Computed values

[PBEsol] hydroxyl-terminated α-Al₂O₃(0001) (15.3 μ-OH/nm²), band of the O-H stretch of weakly hydrogen-bonded OH bonded to two Al (one mode per cell) at the reacting site after the step O-H* + MoOCl4 → O-MoOCl3* + HCl, cell covering 1.4 square nanometres (remark: not checked against measurements; the product may have lower forms): integrated IR absorption intensity per cell, polarised along the surface normal = 82 km/mol
[DD-PBE0 on HSE06 geometries] beta-Si3N4 in P63/m, Ag on Si's site, charge -2, spin 1/2, about Cs symmetry, nucleus: N with 2 Si at 1.66 to 1.67 Å and 1 Ag at 2.04 Å, 2.04 Å from the atom with the most spin: isotropic hyperfine parameter A_iso of ¹⁴N = 45.4 MHz, ¹⁴N anisotropic hyperfine constant b (A∥ = a + 2b) = 15.2 MHz, ¹⁴N NQCC = -3.02 MHz, spin-up minus spin-down electron count in the atom's Voronoi cell = 0.298 electrons
[LAK on r²SCAN geometries] amorphous In2O3, In atom (bonded to 5 O; 3.72 Å from the defect) at interstitial H (charge -1; as a hydroxyl; nearest metals In at 2.6 Å, In at 2.7 Å, In at 2.7 Å, In at 2.8 Å and In at 2.9 Å) (remark: such values missed their lab check, which had only other elements; a learned potential made the glass; it may ionize in a larger cell; metals trap two of the electrons, and in HSE06 such forms are almost never as stable as charge +1; includes a lasting rearrangement of the glass): ¹¹⁵In C_Q = -222 MHz
[rev-vdW-DF2] the reaction CCHCHCHC* → CHCHC* + CHC* on Rh(211) precovered with 5.6 O per nm², 1.07 nm² cell (remark: not checked against measurements; the layer rearranges into a higher form than its reference, and a lower one may exist; the search may have missed a lower arrangement of the layer): reaction energy with each species adsorbed separately = 0.70 eV
[DD-RSH-CAM] Al₇BN₈ in Cm, monoclinic, vanadium-on-boron substitution, ordered phase of the alloy: nearest-neighbour distance dNN of V (neighbour: N), charge +2 = 1.79 Å, off-center displacement of V (charge state +2) = 0.08 Å, nearest-neighbour distance dNN of V (neighbour: N), charge +1 = 1.86 Å, off-center displacement of V (charge state +1) = 0.13 Å, nearest-neighbour distance dNN of V (neighbour: N), charge 0 = 1.99 Å, off-center displacement of V (charge state 0) = 0.14 Å
[HSE06] monoclinic ZrO2 in P21/c, C on O's site next to Sr on Zr's site, charge +1, spin 1/2, on the O site with 3 Zr at a mean 2.09 Å, about C1 symmetry, nucleus: Sr with 6 O at 2.31 to 2.44 Å and 1 C at 2.54 Å, part of the defect, 2.54 Å from the atom with the most spin (remark: this charge is never the stable one): f-projected spin magnetization within the atom's PAW sphere = 0.002 electrons
[HISS] zincblende GaP, platinum-on-gallium substitution, spin state with total moment 2 μB for defect charge +1 and 3 μB for defect charge 0 (remark: the spin is unsure; such values missed their lab check): lattice relaxation energy in charge state +1, starting from the relaxed structure of charge state 0 = 0.15 eV, HR factor, q = +1, starting at the q = 0 geometry = 6.9, accepting-mode phonon energy ħΩ for charge state +1, along the +1/0 configuration coordinate = 19 meV, lattice relaxation energy in charge state 0, starting from the relaxed structure of charge state +1 = 0.16 eV, HR factor, q = 0, starting at the q = +1 geometry = 7.3, accepting-mode phonon energy ħΩ for charge state 0, along the +1/0 configuration coordinate = 21 meV
[PBEsol ΔSCF on r²SCAN+rVV10 geometries] amorphous SiO2 with 4.1 OH per nm², C atom (in C3H9OSi; bonded to 3 H and Si) of the adsorbed product of the step O-H* + SiHMe(OEt)2 → O-SiHMe(OEt)* + EtOH, coverage 0.69 per nm² (remark: its lab check passed, but had no case like this; one small patch, and a learned potential made the glass; the surface is metastable, as it has a lower form; the product may have lower forms): C 1s BE (vs. E_vac of the adsorbate-free surface, one-point calibration to experiment) = 290.00 eV
[r2SCAN] polar orthorhombic (Pca21) HfO2 with La on 6.25% of the cation sites and compensating vacancies on 1.56% of the O sites, clamped to the polar phase's (001) plane at -1% biaxial strain, in its own lowest orientation, one quasi-random Hf30La2O63 cell (remark: not checked against measurements): shortest cell edge in the pseudocubic setting = 5.006 Å, pseudocubic lattice parameter bpc, with apc ≤ bpc ≤ cpc = 5.139 Å, pseudocubic long-axis length = 5.228 Å
[PBEsol on HSE06 geometries] 4H-SiC, vanadium-on-silicon substitution paired with an arsenic-on-silicon substitution, 4H, charge state +1, S = 1/2, hexagonal and quasi-cubic Si sites, approximately Cs symmetry: total spin population on the As atoms = 0.02 electrons, total spin population on the C atoms = 0.01 electrons, total spin population on the Si atoms = 0.08 electrons, total spin population on the V atoms = 0.89 electrons
[BEEF-vdW + harmonic transition-state theory on rescaled rev-vdW-DF2 geometries and vibrations] inward diffusion of F at the Si/Ti-terminated C54-TiSi2(131) surface, axes a < b < c, the most weakly bound atom of an adsorbed layer of 9.5 F atoms/nm² (7 per cell), with the others left on the surface, from its most stable site on the surface to that up to 2.15 Å deep (remark: not checked against measurements; metastable, as a structure with a displaced host atom lies lower; rough, as the saddle is mainly a motion of other atoms; the saddle leads to a state with another adatom moved): log₁₀(k/s⁻¹) at 200 °C = -23.1, log₁₀(k/s⁻¹) at 300 °C = -16.9, log₁₀(k/s⁻¹) at 400 °C = -12.5
[r²SCAN+rVV10] Si(100)-(2×1), with one I on each dimer atom, etch step F(g) → F (on its neighbour Si), with none of the surface's bonds parted (the first reaction of F• near the Si-Si dimer bond of (*Si)2(*SiI)SiI), 1.18 nm² cell (remark: includes the strain of a crowded layer; its electronic state is in doubt; the etchant has already bound at the start; the path was followed in a higher electronic state; the saddle may be that of another motion): ZPE correction to Ea, referenced to the start of the path = -0.04 eV
[PBEsol] Co in P6₃/mmc, hexagonal, cleavage along a (0001) plane doped with Pt at Co sites, Pt areal density 4.78 nm⁻², i.e. 1 per 4 in-plane primitive cells, uncharged cell, interlayer spacing 1.98 Å at the cut: normal traction Tn at rigid opening δ = 0.25 Å = 27.9 GPa, normal traction Tn at rigid opening δ = 0.45 Å = 34.1 GPa, normal traction Tn at rigid opening δ = 0.52 Å = 34.4 GPa, normal traction Tn at rigid opening δ = 0.65 Å = 33.4 GPa, normal traction Tn at rigid opening δ = 0.9 Å = 28.4 GPa, normal traction Tn at rigid opening δ = 1.4 Å = 16.4 GPa
[r2SCAN] non-crystalline In-Ga oxide of metal composition In:Ga = 1:2, O atom (neighbours Ga at 1.86 Å (which has 4 O), Ga at 1.87 Å (5 O), Ga at 1.91 Å (4 O); 3.06 Å from the defect) at an O vacancy (charge +2; the missing O was bonded to 2 Ga; nearest metals Ga at 1.9 Å, Ga at 2.7 Å, Ga at 2.8 Å, In at 2.8 Å and Ga at 3.1 Å) (remark: such values missed their lab check; a learned potential made the glass): ¹⁷O NMR quadrupolar coupling parameter C_Q = 4.54 MHz, EFG asymmetry parameter η = 0.33
[PBEsol ΔSCF on r²SCAN+rVV10 geometries] bare GaAs(110), Si atom (bonded to N and 3 C; one of 2 alike) of intact adsorbed SiMe3(NHSiMe3), coverage 0.74 per nm² (remark: not checked against measurements): Si 2p3/2 core-electron binding-energy shift relative to Si with N and 3 C neighbours in gas-phase SiMe3(NHSiMe3) = 0.22 eV
[TASK] H_i close to the Si(111)–Si₃N₄ boundary, z = 0.9 Å into a-Si₃N₄ (z = 0 at interface 1), nearest bonded atoms 1 N at q = +1 and 1 N at q = -1 (remark: one site in one model; the H stays a proton, with its electrons on the stack's own atoms; the same calculation in HSE06 missed its lab check): ε(+1/-1) − E_VBM, Si = 1.00 eV
[ωB97M-V/SMD//B3LYP-D4] INT2 of the aqueous acid hydrolysis of the Si–O bond in the Si(OSiH₃)F₂–OSiH₃ cluster (SiO₂ model) with H₃O⁺, 4 further explicit waters, etchant at 1 mol/L, associative path; at this point: adduct: Wiberg bond index of the Si–O bond to the leaving group = 0.41, net atomic charge of the silicon centre from intrinsic atomic orbitals = 1.99 e, IAO charge on the leaving O = -0.85 e
[r²SCAN on r²SCAN+rVV10 geometries] amorphous HfO₂ with 6.7 F atoms/nm², surface F atom (bonded to Hf; accepting an H bond from N; 1.6 Å below the adsorbate-free surface's top heavy atom) beside intact adsorbed NH3, surface coverage 0.84 nm⁻² (remark: one small patch, and a learned potential made the glass; the surface is metastable, as it has a lower form; a bond of the surface opens): atoms-in-molecules (AIM) charge on F in the ground state = -0.75 e, Q_Bader of F (final state, incl. core-hole charge) = 0.02 e
[LAK on r²SCAN geometries] amorphous In-Ga-Zn-O (In:Ga:Zn = 1:2:1), Zn atom (bonded to 4 O and 1 H; to 4 O without the defect; 2.09 Å from the defect) at interstitial H (charge -1; as H on metal; nearest metals Ga at 1.6 Å, Zn at 2.1 Å, In at 2.8 Å, Zn at 3.0 Å and Zn at 3.2 Å) (remark: such values missed their lab check; a learned potential made the glass; usually not the lowest form at this charge): C_Q(⁶⁷Zn) = 18.6 MHz
[r²SCAN+rVV10//rev-vdW-DF2] Al(CH3CH(CH2)CH3)(Me-amd) adsorbed on Al/Cu-terminated θ-CuAl2(101), Me-amd: N,N'-dimethylacetamidinate (remark: the same calculation in rev-vdW-DF2 missed its lab check): ΔE_form (ref. Al(s), CH₄(g), NH₃(g), H₂(g)) = 5.17 eV
[RPBE] Cu in Fm-3m, ordered alloy with Pb on 1 of 16 Cu sites, neutral Cu15Pb cell of symmetry Im-3m, in tension along [110], other stresses relaxed: true tensile stress σ at ε = 1% = 0.87 GPa, true tensile stress σ at ε = 2.5% = 1.90 GPa, true tensile stress σ at ε = 5% = 2.84 GPa, true tensile stress σ at ε = 6.2% = 3.05 GPa, true tensile stress σ at ε = 6.9% = 3.11 GPa, true tensile stress σ at ε = 7.5% = 3.06 GPa
[optB88-vdW//rev-vdW-DF2] the reaction MoBr* + H* → Mo* + HBr* on Mo/Si-terminated tetragonal MoSi2(110) (remark: the same calculation in rev-vdW-DF2 missed its lab check; a lower path, on which other bonds change too, may exist): reaction barrier referenced to the separately adsorbed reactants = 2.14 eV
[HSE06] La on Si's site near the interface of SiO2 on Si3N4, 1.8 Å into the amorphous SiO2 from interface 2, at a site bonded to 1 N + 3 O (remark: one site in one model; this method missed its lab check): (0/-1) charge transition level above the VBM of amorphous Si₃N₄ = 0.41 eV, (0/-1) charge transition level below the CBM of amorphous Si₃N₄ = 4.03 eV, (0/-1) charge transition level above the VBM of amorphous SiO₂ = 2.75 eV, (0/-1) charge transition level below the CBM of amorphous SiO₂ = 4.72 eV
[vdW-DF2] hexafluorobutadiene adsorbed on bare TiN(111), ending in Ti, coverage 1.08 per nm², reacted: split into 5 × F (on Ti) and C4F (on Ti), 5 C-F bonds opened (remark: the same calculation in r2SCAN+rVV10 missed its lab check; other products may be lower): energy of reactive adsorption from the gas phase, negative for exothermic adsorption = -20.59 eV